Simulation summary

| formula | space group | system | functional | surface energy σ [J m⁻²] |
|---|---|---|---|---|
| LiPb3SiSe4I3 | P63 | (10-10) surface, another cut | r2SCAN meta-GGA | 0.15 |